Computed values

| formula | symmetry | case | functional | result | experiment |
|---|---|---|---|---|---|
| Lu2YN3 | Immm, No. 71 | temperature: 300, grain: 50 | Boltzmann equation in PET-MAD, on a structure that the potential relaxed and DFT didn't | orientationally averaged κph at T = 300 K from the BTE with MLIP force constants 18.91 W/(m·K); MLIP-BTE lattice thermal conductivity κL in the best-conducting direction at 300 K 21.20 W/(m·K); min. principal κL (300 K, BTE, MLIP) 17.28 W/(m·K); lattice thermal conductivity anisotropy ratio κ_max/κ_min at 300 K (BTE, machine-learned potential) 1.23; κL,avg (300 K, isotopically pure, BTE, MLIP) 18.92 W/(m·K); mode-averaged relative phonon linewidth ⟨Γ/ω⟩ (MLFF + BTE, 300 K) 1.30 % | - |
| (331)-oriented ScCo4In surface | F-43m, No. 216 | - | r²SCAN | surface energy 1.96 J m-2 | - |
| ZnNb4Se8 | F-43m, No. 216 | - | r2SCAN+rVV10 | E_form -0.97 eV/atom | - |
| Zn8Zr7TiN16 | Pm, No. 6 | - | r²SCAN | maximum thickness-shear mode (TSM) coupling k² 24.2 %; maximum effective transverse piezoelectric coefficient e31,f 2.09 C/m2; largest ratio of the squared effective piezoelectric coefficient e31,f to the absolute permittivity 24.4 GPa | - |
| Ag2ZnGeSe4 | I-4, No. 82 | temperature: 300 | Boltzmann equation in PET-MAD, on a structure that the potential relaxed and DFT didn't | κC/(κP + κC) at 300 K (phonon BTE, ML potential) 21.45 %; fractional four-phonon scattering rate Γ4/Γ_tot of heat-carrying phonons at 300 K from the Boltzmann transport equation (BTE) using an ML interatomic potential 28.4 %; phonon MFP at 50% of cumulative κL at 300 K from the Boltzmann transport equation with an MLIP 8.0 nm; lattice thermal conductivity along the a axis at 300 K from the Boltzmann transport equation with a machine learning interatomic potential 0.64 W/(m·K); b-axis lattice thermal conductivity at 300 K (machine-learned interatomic potential, phonon BTE) 0.64 W/(m·K); c-axis lattice thermal conductivity at 300 K from the Boltzmann transport equation with a machine-learned potential 0.54 W/(m·K) | - |
| Mg4VO5 | Immm | temperature: 300 | Boltzmann equation in PET-OMat, on a structure that the potential relaxed and DFT didn't | κC/(κP + κC) at 300 K (phonon BTE, ML potential) 3.54 %; fractional four-phonon scattering rate Γ4/Γ_tot of heat-carrying phonons at 300 K from the Boltzmann transport equation (BTE) using an ML interatomic potential 8.7 %; phonon MFP at 50% of cumulative κL at 300 K from the Boltzmann transport equation with an MLIP 35.2 nm; lattice thermal conductivity along the a axis at 300 K from the Boltzmann transport equation with a machine learning interatomic potential 29.05 W/(m·K); b-axis lattice thermal conductivity at 300 K (machine-learned interatomic potential, phonon BTE) 21.47 W/(m·K); c-axis lattice thermal conductivity at 300 K from the Boltzmann transport equation with a machine-learned potential 18.41 W/(m·K) | - |
| Ti3N5 | I4/m, No. 87 | - | r²SCAN | E_form -1.40 eV/atom | - |
| ScOsSi3 | Cmmm, No. 65 | gap: HSE06, wavelength: 365, period: 100, width: 30, height: 150 | r2SCAN, with independent particles | 365 nm refractive index (RI) of the film 2.80; imaginary refractive index k of the film at 365 nm 1.97 | - |
| PdSb4O6 | Fd-3m | - | r2SCAN+rVV10 | magnetic moment 0.00 μB/atom | - |
| Ca3Sc4O8 | Cmcm, No. 63 | - | r²SCAN | width of the transparency window above the lowest plasmon 3.22 eV; width of the spectral range with hyperbolic behavior 0.56 eV; CIELAB chroma C*ab 56; color coordinate L* 42; a* 40; color coordinate b* 39 | - |
| Sc2SiBSe | R3m, No. 160 | - | GGA-PBEsol | mass per unit volume 4.48 g/cm3; formation energy with respect to competing phases 52 meV/atom; N(EF) 0.25 per eV per atom | - |
| ZnTiN2 (zinc titanium nitride) | P-4m2, No. 115 | - | r²SCAN | bulk modulus B 176 GPa | - |
| Li2AuTaTe4 | P-42m | compare: mixture | RPBE against the same mixture relaxed again | RPBE reaction energy for formation from the competing phases -13 meV/atom | - |
| ordered Hf0.5Ti0.5O2 | P-1, No. 2 | - | r2SCANh, of the electrons alone, at long wavelengths | double refraction 0.127; refractive index 2.241 | Hf0.5Ti0.5O2 (orthorhombic, Pbcn): refractive index 2.2 (film, at 550 nm, annealed, XPS Hf:Ti 0.38:0.62) |
| HgV2O6 (mercury(II) metavanadate) | Cmce, No. 64 | - | r2SCAN+D4 | magnetic moment 0.00 μB/atom | - |
| Rb2ZnGaAs2Br | I-4m2, No. 119 | - | HSE | theoretical min. direct gap 0.28 eV | - |